Calculated properties

Crystal  System  Method  Remark  ⁶⁹Ga isotropic hyperfine coupling [MHz]  Axial hyperfine coupling constant b of ⁶⁹Ga (with A∥ = a + 2b) [MHz]
wurtzite GaN  complex formed by manganese incorporated on the gallium sublattice and a nitrogen self-interstitial (Mn$_{\mathrm{Ga}}$–N$_{\mathrm{i}}$), charge 0, spin 5/2, about C1 symmetry, nucleus: Ga with 4 N at 1.93 to 1.96 Å, 3.1 Å from the atom with the most spin  HSE06  a state with opposed spins is lower; not HSE06's ground state; the isotropic part lacks core polarization  9.84  0.79
monoclinic Ga$_{2}$O$_{3}$  complex formed by nitrogen incorporated on the oxygen sublattice and sulfur incorporated on the oxygen sublattice (N$_{\mathrm{O}}$–S$_{\mathrm{O}}$), charge 0, spin 1/2, on the O site with 3 Ga at a mean 1.91 Å and the O site with 3 Ga at a mean 1.87 Å, about C1 symmetry, nucleus: Ga with 1 N at 1.94 Å and 5 O at 1.95 to 2.14 Å, 1.94 Å from the atom with the most spin  r2SCAN on HSE06 geometries  this charge is never the stable one; the isotropic part lacks core polarization; in a test radical the isotropic part was over 25% off the all-electron value  -116  1.87